First-principles data

| formula | symmetry | case | method | remark | result |
|---|---|---|---|---|---|
| Pt4Rh5(001) slab | I4/mmm | 7.7 Å slab | r2SCAN | - | mean distance to the nearest neighbour 2.668 Å; distance between the film's outermost nuclei 5.681 Å; shortest distance between two atoms 2.646 Å |
| MnAlSi | I4mm | (110) surface, 8.5 Å film | r2SCAN | - | work function 4.23 eV |
| AuIn2SbSn2(11-20) slab | R-3m | 8.1 Å slab | HSE06 | - | work function 4.36 eV |
| SrCaF2 | R-3m | O substituting for F, 25% O | OFR2 | doubtful: the average over energy may be far from the value at the Fermi level itself, and can even change the other way | density of states within about 0.4 eV of the Fermi level 0.257 states/eV per atom |
| GaGeY | P3m1 | - | SevenNet-l3i5 (machine-learned potential) | - | volume 21.2 Å³ per atom |
| RbCa2Cl5 | Immm | (100) surface, 10.5 Å film | r2SCAN | - | electron affinity 1.68 eV |
| Ra2MgSb2 | Ibam | - | HSE06 | - | calculated widest gap near the Fermi level 1.302 eV; calculated gap between filled and empty levels 1.302 eV |
| Au2Ba3Ge4(001) slab | C2/m | 9.0 Å slab | PET-OMat-S (machine-learned potential) | - | surface energy 0.57 J/m² |
| CuIn3Ir2Mg3 | P-62m | cadmium dopant on a magnesium site, site fraction 1/9 | r2SCAN | - | density of states within about 0.4 eV of the Fermi level 0.383 states/eV per atom |
| ordered W0.75Mo0.25N(010) slab | Pmn21 | 11.4 Å slab | PBEsol+DMFT | - | largest lasting moment of a d shell in the paramagnet 0.142 μB; largest instantaneous moment of a d shell 1.726 μB; mass enhancement of the quasiparticles 1.053 |
| Sc2Co2Zn | Immm | - | PBEsol | - | volume 15.1 Å³ per atom |
| BaCa6(10-10) slab | R-3 | 9.5 Å slab | AM05 | - | work function 1.33 eV |